Simulation summary

At the HSE06 level, In2MnGeO6 [R3] shows a sizes of the largest moments within atomic spheres (Mn) of 4.16 μB.

At the r²SCAN level, Rh6Zn5As [Immm] shows a states at the Fermi level of 0.29 per eV per atom.

At the r²SCAN+rVV10 level, Rb6InP3S14 [C2/c] shows a mean electron effective mass of 6.80 electron masses.

According to r²SCAN+rVV10, Rb3CeY3Se8 [R-3m] has an electrons per atom (filled shells, Se 4p) of 4.8 and a band centre from the valence band top (filled shells, Se 4p) of -1.34 eV.

At the r²SCAN level, Sn4InAg3Sr2 [P-4m2] shows an elastic constant (C11) of 80.1 GPa, an elastic constant (C12) of 41.6 GPa, an elastic constant (C13) of 38.4 GPa, an elastic constant (C33) of 106 GPa, an elastic constant (C44) of 21.0 GPa and an elastic constant (C66) of 24.1 GPa.

At the r²SCAN+U level, NpCs2Br2Cl4 [I4/mmm] shows an electrons per atom (filled shells, Cs 5p) of 6.0, a band centre from the valence band top (filled shells, Cs 5p) of -6.48 eV, an electrons per atom (filled shells, Np 6d) of 2.2, an electrons per atom (filled shells, Np 5f) of 3.8, a band centre from the valence band top (filled shells, Np 5f) of -0.68 eV and an electrons per atom (filled shells, Br 4p) of 5.4.

According to r²SCAN, Ag2MgCa2 [P4/mbm] has an electrons per atom (filled shells, Ag 4d) of 9.9 and a band centre from the Fermi level (filled shells, Ag 4d) of -5.21 eV.

At the r²SCAN level, Ca3Pd20Si6 [Fm-3m] shows a colour CIELAB (L*) of 77, a colour CIELAB (a*) of 5, a colour CIELAB (b*) of 5 and a colour CIELAB (C*) of 7.